Calculated properties

At the HSE06 on r²SCAN geometries level, a Ga atom (bonded to 4 O; 3.88 Å from the defect) at interstitial H (charge +1; as a hydroxyl; nearest metals Ga at 2.3 Å, Zn at 2.6 Å, In at 2.6 Å, Zn at 3.1 Å and Zn at 3.4 Å) in a-InGaZnO₄ (low density, 5.24 g/cc) (remark: such values missed their lab check; a learned potential made the glass) shows a NQCC C_Q for Ga-71 of -12.8 MHz.

According to HSE06 on r²SCAN geometries, a Ga atom (bonded to 6 O; 2.56 Å from the defect) at an O vacancy holding two H (charge +2; as one H on metal and a hydroxyl; the missing O was bonded to 3 Ga; nearest metals Ga at 1.8 Å, Ga at 2.4 Å, Ga at 2.8 Å, Ga at 2.9 Å and Ga at 3.1 Å) in amorphous indium gallium zinc oxide with an atomic ratio of In:Ga:Zn = 1:4:1 (remark: such values missed their lab check; a learned potential made the glass) has a NQCC C_Q for Ga-71 of -12.1 MHz.